Calculations on BaRhSi3 (I4mm) with DFT-PBEsol yield a product of resistivity and electron mean free path in the ab plane of 19.25 10⁻¹⁶ Ω m², a c-axis resistivity–mean free path product of 16.13 10⁻¹⁶ Ω m², a ν (Hill average) of 0.274, a longitudinal wave velocity of the polycrystalline aggregate of 5.511 km s⁻¹, a transverse acoustic velocity v$_T$ in polycrystalline form of 3.073 km s⁻¹ and a θ$_D$^el of 383.1 K.
Calculations on ScTiN (P$\bar{6}$m2, hexagonal) with DFT-PBEsol yield a product of resistivity and electron mean free path in the ab plane of 28.16 10⁻¹⁶ Ω m², a c-axis resistivity–mean free path product of 33.76 10⁻¹⁶ Ω m², a ν (Hill average) of 0.238, a longitudinal wave velocity of the polycrystalline aggregate of 7.496 km s⁻¹, a transverse acoustic velocity v$_T$ in polycrystalline form of 4.396 km s⁻¹ and a θ$_D$^el of 608.6 K.
With DFT (r2SCAN), we obtain for HfVW (P3m1, trigonal) (same cell size and shape as TiVW) a product of resistivity and electron mean free path in the ab plane of 7.835 10⁻¹⁶ Ω m² and a c-axis resistivity–mean free path product of 5.931 10⁻¹⁶ Ω m².
Calculations on TiVAl$_2$ (P4/mmm, tetragonal) with GAM yield a product of resistivity and electron mean free path in the ab plane of 11.14 10⁻¹⁶ Ω m² and a c-axis resistivity–mean free path product of 10.04 10⁻¹⁶ Ω m².
With DFT-PBEsol, we obtain for Ca$_2$RhN$_2$ (I4/mmm, tetragonal) a product of resistivity and electron mean free path in the ab plane of 17.75 10⁻¹⁶ Ω m², a c-axis resistivity–mean free path product of 11.74 10⁻¹⁶ Ω m², a ν (Hill average) of 0.273, a longitudinal wave velocity of the polycrystalline aggregate of 5.916 km s⁻¹, a transverse acoustic velocity v$_T$ in polycrystalline form of 3.308 km s⁻¹ and a θ$_D$^el of 440.8 K.
Calculations on CdTi$_2$Mo (P4/mmm, tetragonal) with DFT-PBEsol yield a product of resistivity and electron mean free path in the ab plane of 11.48 10⁻¹⁶ Ω m², a c-axis resistivity–mean free path product of 12.48 10⁻¹⁶ Ω m², a ν (Hill average) of 0.356, a longitudinal wave velocity of the polycrystalline aggregate of 4.958 km s⁻¹, a transverse acoustic velocity v$_T$ in polycrystalline form of 2.342 km s⁻¹ and a θ$_D$^el of 306.6 K.
Calculations on BaMgCu$_2$ (R3m, rhombohedral) with DFT (r2SCAN) yield a product of resistivity and electron mean free path in the ab plane of 14.04 10⁻¹⁶ Ω m² and a c-axis resistivity–mean free path product of 25.65 10⁻¹⁶ Ω m².
Calculations on PdSn (P6$_3$/mmc, hexagonal) (same cell size and shape as AuSn) with DFT-PBEsol yield a product of resistivity and electron mean free path in the ab plane of 7.930 10⁻¹⁶ Ω m² and a c-axis resistivity–mean free path product of 17.37 10⁻¹⁶ Ω m².